r2SCANh predicts that Ga₂PbBr₆ [R3] has a calculated VBM–CBM gap of 3.49 eV. AM05+U gives TiO [P-62m] a density of states N(E) averaged over approximately EF ± 0.2 eV of 0.114 states/eV per atom.